First-principles data

TiTaMoRu [No. 99]
functional: r²SCAN
theoretical E_gap: 0.00 eV

ordered Cd0.5Zn0.5S0.75Te0.25 [No. 38], at p = 4 GPa
functional: revTPSS
theoretical E_gap: 0.39 eV